{"formula": "YSc3In2N6", "sg": "P3m1", "case": "+1.5% biaxial strain in the (10-10) plane", "xc": "HSE06", "remark": "without LO-TO splitting", "maximum zone-center phonon frequency (no LO-TO splitting) [cm-1]": 641}
{"formula": "MgIr2In", "sg": "Fm-3m", "xc": "TM", "E_f [eV/atom]": -0.25}
{"formula": "BeCd2STe2", "sg": "P63mc", "xc": "r2SCAN", "lowest optical-branch frequency at the BZ center (negative for an imaginary mode) [cm-1]": 18.10, "average κ_L at 300 K [W/m-K]": 3.613, "lattice thermal conductivity perpendicular to the c axis at 300 K [W/m-K]": 4.239, "average lattice thermal conductivity of the isotopically pure crystal at 300 K [W/m-K]": 3.692}
{"formula": "CsCaP", "sg": "P4/nmm", "case": "P = 2 GPa", "xc": "PBEsol", "lowest optical-branch frequency at the BZ center (negative for an imaginary mode) [cm-1]": 55.22, "ε_∞ (isotropic average)": 6.206, "n_∞ (orientational average)": 2.491, "refractive index difference n_e − n_o": 0.051}
{"formula": "ScNi4Ga", "sg": "Cmmm", "xc": "BEEF-vdW", "E_f [eV/atom]": -0.43}
{"formula": "V5Pd", "sg": "Cmmm", "case": "constrained to the Nb5Pd lattice", "xc": "r2SCAN", "remark": "doubtful", "magnetic moment [μ_B/atom]": 0.47}
{"formula": "WMoSi", "sg": "Pmmn", "xc": "SCAN", "E_f [eV/atom]": -0.18}
{"formula": "Ti3RuZn2", "sg": "P4/mmm", "xc": "AM05", "DOS near E_F (about ±0.4 eV) [states/eV per atom]": 0.620}
{"formula": "WPtCd", "sg": "P4/nmm", "case": "(001) biaxial strain, ε = -3%", "xc": "HSE06", "lowest optical-branch frequency at the BZ center (negative for an imaginary mode) [cm-1]": 33.86}
{"formula": "Hf3N", "sg": "R-3c", "xc": "r2SCAN", "E_f [eV/atom]": -1.03}
{"formula": "Hf2RuN3", "sg": "Immm", "xc": "PBEsol", "θ_D from elastic constants [K]": 382.7}
{"formula": "LaYGeSe", "sg": "R3m", "xc": "LAK", "DOS near E_F (about ±0.2 eV) [states/eV per atom]": 0.151, "average electron speed at the Fermi level [10⁵ m/s]": 3.846}